First-principles data

Crystal, Case, Method, Remark, Result
am-InGaZnO4, "O atom (bonded to 1 In and 2 Ga; 2.66 Å from the defect) at an O vacancy holding one H (charge +1; as H on metal; the missing O was bonded to 3 In and 1 Ga; nearest metals Ga at 1.9 Å, In at 2.2 Å, In at 2.4 Å, In at 2.6 Å and Ga at 3.6 Å)", HSE06 on r2SCAN geometries, such values missed their lab check; a learned potential made the glass, quadrupole coupling C_Q of ¹⁷O 5.69 MHz
non-crystalline In–Ga–Zn oxide with [In]:[Ga]:[Zn] = 3:1:2, "O atom (bonded to 3 Ga; 2.92 Å from the defect) at an O vacancy (charge 0; the missing O was bonded to 2 In, 1 Ga and 1 Zn; nearest metals Ga at 1.5 Å, In at 1.9 Å, Zn at 2.0 Å, In at 2.6 Å and Ga at 3.0 Å)", DFT (r2SCAN), such values missed their lab check; a learned potential made the glass, quadrupole coupling C_Q of ¹⁷O 5.83 MHz; field-gradient asymmetry η 0.62
non-crystalline In–Ga–Zn oxide with [In]:[Ga]:[Zn] = 2:1:2, "O atom (bonded to 2 In and 2 Ga; 2.43 Å from the defect) at an O vacancy (charge 0; the missing O was bonded to 1 In and 2 Ga; nearest metals Ga at 1.2 Å, In at 1.9 Å, Ga at 2.1 Å, Ga at 3.3 Å and Zn at 3.4 Å)", LAK on r2SCAN geometries, such values missed their lab check; a learned potential made the glass; it may ionize in a larger cell, quadrupole coupling C_Q of ¹⁷O -3.30 MHz
non-crystalline In–Ga–Zn oxide with [In]:[Ga]:[Zn] = 2:3:1, "O atom (bonded to 1 In and 2 Ga; 3.20 Å from the defect) at an O vacancy holding one H (charge +1; as H on metal; the missing O was bonded to 2 In and 1 Ga; nearest metals Ga at 1.7 Å, In at 2.1 Å, In at 3.3 Å, In at 3.5 Å and Ga at 3.6 Å)", LAK on r2SCAN geometries, such values missed their lab check; a learned potential made the glass, quadrupole coupling C_Q of ¹⁷O 5.96 MHz
amorphous In-Ga-O with In:Ga = 1:2, "O atom (bonded to 1 In and 2 Ga at 1.80 to 2.13 Å), defect-free, quenched sample 2", HSE06 on r2SCAN geometries, such values missed their lab check; a learned potential made the glass, quadrupole coupling C_Q of ¹⁷O 6.14 MHz
amorphous In-Ga-Zn oxide (In:Ga:Zn = 4:1:1), "O atom (bonded to 3 In and 1 Ga; 3.00 Å from the defect) at an O vacancy (charge 0; the missing O was bonded to 2 In and 2 Ga; nearest metals Ga at 1.5 Å, Ga at 1.7 Å, In at 2.3 Å, In at 2.4 Å and Ga at 3.4 Å)", HSE06 on r2SCAN geometries, such values missed their lab check; a learned potential made the glass; the structure isn't a minimum in HSE06, quadrupole coupling C_Q of ¹⁷O 2.28 MHz
non-crystalline In–Ga–Zn oxide with [In]:[Ga]:[Zn] = 1:4:1, "O atom (bonded to 3 Ga; 3.36 Å from the defect) at an O vacancy holding one H (charge -1; as H on metal; the missing O was bonded to 1 In and 2 Ga; nearest metals Ga at 1.5 Å, In at 1.6 Å, Ga at 2.3 Å, Ga at 3.3 Å and Zn at 3.6 Å)", HSE06 on r2SCAN geometries, "such values missed their lab check; a learned potential made the glass; metals trap two of the electrons, and in HSE06 such forms are almost never as stable as charge +1", quadrupole coupling C_Q of ¹⁷O 5.55 MHz
amorphous In2O3, "O atom (bonded to 3 In; 2.99 Å from the defect) at interstitial H (charge -1; as a hydroxyl; nearest metals In at 2.6 Å, In at 2.7 Å, In at 2.7 Å, In at 3.2 Å and In at 3.2 Å)", HSE06 on r2SCAN geometries, "such values missed their lab check; a learned potential made the glass; it may ionize in a larger cell; metals trap two of the electrons, and in HSE06 such forms are almost never as stable as charge +1; includes a lasting rearrangement of the glass", quadrupole coupling C_Q of ¹⁷O 3.71 MHz